[r2SCAN on HSE06 geometries] wurtzite AlN (P63mc), Si on Al's site next to a vacancy of N, charge -3, spin 1/2, about Cs symmetry, nucleus: Al with 4 N at 1.83 to 2.03 Å, 2.77 Å from the atom with the most spin (remark: the isotropic part lacks core polarization): ²⁷Al Fermi contact coupling A_iso = -5.90 MHz, axial part b of the aluminum-27 hyperfine interaction (A∥ = A_iso + 2b) = 0.27 MHz
[DD-PBE0 on HSE06 geometries] α-aluminum(III) oxide, interstitial Pt atom (Pt_i), charge +1, spin 1/2, about C1 symmetry, nucleus: Al with 6 O at 1.84 to 2.01 Å, 4.0 Å from the atom with the most spin (remark: the isotropic part lacks core polarization): ²⁷Al Fermi contact coupling A_iso = 11.6 MHz, axial part b of the aluminum-27 hyperfine interaction (A∥ = A_iso + 2b) = 1.34 MHz